Calculated properties

| Compound | Symmetry | System | Functional | Remark | Result |
|---|---|---|---|---|---|
| cluster of 3 Sn atoms on Ru(0001) | - | lowest total energy among the structures sampled, no cluster-surface reaction | r2SCAN+rVV10 | this method missed its lab check; the program warned about an electronic state | cluster binding energy per atom vs. separated adatoms on the surface (positive = bound) 0.14 eV; E_(N−1) + E_1 − E_N (adsorbed clusters and isolated adatom) 0.26 eV; binding energy per atom relative to free atoms (positive = bound) 4.84 eV |
| step in which adsorbed CCCHCHCCHO and adsorbed O react to give adsorbed CCCHCHCCO and adsorbed OH on Mo(111) | - | - | optB88-vdW//rev-vdW-DF2 | the same calculation in rev-vdW-DF2 missed its lab check | energy barrier measured from the isolated adsorbed reactants 1.18 eV |
| the third transition state in the aqueous cleavage of the Si-N bond of Si(NH2)2(OH)-NHSiH3 (a cluster model of silicon nitride) by HF with acetic acid | - | 3 further explicit waters, etchant at 1 mol/L, its parts already together, associative path; at this point: Si-O forms | B3LYP-D4/C-PCM | - | internuclear distance of the scissile Si–N bond to the leaving group 1.738 Å; magnitude of the unstable-mode frequency 73 cm-1; incipient Si–O bond length 2.398 Å; entering group–reaction centre–leaving group angle 174 ° |
| the gas-phase dissociation Ir(iPr-amd)(CO)2⁺ → Ir(CO)2 + iPr-amd⁺ (rearranged) | - | iPr-amd: N,N'-diisopropylacetamidinato | ωB97M-V//ωB97X-D3(BJ) | not checked against measurements | dissociation energy at 0 K 2.73 eV |
| bare TiN(100) | - | surface Ti atom (bonded to 5 N, and to F of the adsorbate; level with the adsorbate-free surface's top heavy atom; one of 4 alike) beside intact adsorbed MoF6, coverage 0.86 per nm² | r2SCAN on r2SCAN+rVV10 geometries | - | Ti Bader charge (ground state) 1.88 e; Ti Bader charge (core-hole state, incl. hole charge) 1.52 e; max–min spread in initial-state Ti 2p3/2 chemical shifts among like atoms 0.38 eV |
| quartz (silica) | P3221 | Se_O defect, charge +1, spin 1/2, about C1 symmetry, nucleus: Se with 2 Si at 2.28 to 2.30 Å, part of the defect and with the most spin | DFT-HSE06 | the isotropic part lacks core polarization; in a test radical the isotropic part was over 25% off the all-electron value | A_iso(⁷⁷Se) -15.1 MHz; ⁷⁷Se anisotropic HFCC A_dip (A∥ = A_iso + 2A_dip) 434 MHz |
| a-Si2N2O (NH2: 1.7 nm⁻², OH: 3.4 nm⁻², NH: 3.4 nm⁻²) | - | reaction O-H* + SiH3Me → O-SiH2Me* + H2 (SiH3Me = methylsilane), in-plane cell area 1.18 nm², pressure of the gas 10 Pa | transition-state theory on rev-vdW-DF2//r2SCAN+rVV10 | this method missed its lab check on sticking probabilities; its edge-sharing tetrahedra may be unusually reactive; one patch of a glass that a learned potential made; the slab has a lower form | activation energy for reaction out of the adsorbed state from the Arrhenius equation at 250 °C 1.22 eV; base-10 logarithm of the unimolecular rate constant from the adsorbed state in s⁻¹ at 250 °C -0.4; log10 of the back-reaction rate constant in s⁻¹ at 250 °C -6.9; log10 of the reactive sticking probability at 250 °C -13.1 |
| breakdown of Si(CH3)2 already adsorbed on Al-terminated θ-CuAl2(001) into co-products SiCH3* and CH3* | - | - | optB88-vdW//rev-vdW-DF2 | the same calculation in rev-vdW-DF2 missed its lab check | activation barrier relative to the adsorbed reactant 1.00 eV |
| reaction Ni(tmeda)Cl* → Ni(tmeda)* + Cl* on Ni-terminated δ-Ni2Si(100) (axes b < a < c) | - | tmeda: tetramethylethylenediamine | r2SCAN+rVV10//rev-vdW-DF2 | the same calculation in rev-vdW-DF2 missed its lab check | activation barrier relative to the adsorbed reactant 0.01 eV |
| breaking of the Si-O bond in a cluster model of SiO2, Si(OH)2F-OSi(OH)3, by HF with H3O⁺ participation in the aqueous phase | - | associative mechanism, 3 additional explicit waters, preformed etchant complex at 1 mol/L | ωB97M-V/SMD//B3LYP-D4 | this method missed its lab check; the change with temperature is unreliable | overall free-energy barrier ΔG‡ (80 °C, largest climb from the reactants or any earlier minimum) 51.4 kJ/mol; log₁₀(k_TST/s⁻¹) per bond (80 °C, [preassociated etchant] = 1 M) 5.3 |
| wurtzite GaN with In on 33.3% of the cation sites | - | (0001) film at 0% biaxial strain, one quasi-random Ga32In16N48 cell | DFT (LDA) | not checked against measurements | a 3.268 Å; c lattice parameter 5.313 Å |
| clean Co(0001) single-crystal surface | - | ordered monolayer of the phosphonic acid C8H19O3P (R-PO(OH)2 → RPO3H* + ½ H2, R = octyl), Γ = 3.17 molecules nm⁻², 1/cell | optB88-vdW on rev-vdW-DF2 geometries | not checked against measurements; noisy by about 0.05 eV | surface work function prior to functionalisation 5.24 eV |
| amorphous multicomponent oxide with In, Ga and Zn cations in a mole ratio of 1:4:1 | - | Ga atom (neighbours O at 1.83, 1.88 and 1.95 Å; nearest metal Zn at 3.04 Å; 1.77 Å from the defect) with the most spin in its sphere at an O vacancy (charge +1; the missing O was bonded to 3 Ga; nearest metals Ga at 1.8 Å, Ga at 2.4 Å, Ga at 2.8 Å, Ga at 2.9 Å and Ga at 3.1 Å) | LAK on r2SCAN geometries | not checked against measurements; a learned potential made the glass; the isotropic part lacks core polarization; this form is never the stable one in HSE06 | Fermi contact term of the ⁶⁹Ga nucleus 3187 MHz; smallest-magnitude principal value of the ⁶⁹Ga hyperfine tensor 3101 MHz; intermediate-magnitude principal value of the ⁶⁹Ga hyperfine tensor 3103 MHz; largest-magnitude principal value of the ⁶⁹Ga hyperfine tensor 3358 MHz |
| CH4 on 4H-SiC(0001) terminated by one H atom per surface Si atom | - | molecular adsorbate, areal density 1.02 nm⁻² | HSE06-D3//r2SCAN+rVV10 | not checked against measurements | electronic adsorption energy ΔE_ads, exothermic negative -0.13 eV |
| rutile TiO2 with 1 Si for Ti in 8 formula units | - | (001) film at 0% biaxial strain, space group C2/m, the ideal rutile cell's axes a ≤ b, single domain at 0 K and fixed strain | r2SCAN+rVV10 with PBEsol's Born charges and ε∞ | this method missed its lab check; undoped rutile TiO2 comes out much too soft | through-thickness large-signal dielectric constant κ for a ±1 MV/cm field swing 115; field-induced polarization perpendicular to the film at 1 MV/cm 10.08 μC/cm2; electrostatic energy density stored at 1 MV/cm along the film normal 4.95 J/cm³ |
| CH2CH* → CH2* + CH* step on the Si-terminated ZrSi2(021) slab (bulk axes ordered c < a < b) | - | - | RPBE//rev-vdW-DF2 | not checked against measurements | ΔE of reaction with adsorbates at infinite separation -0.10 eV |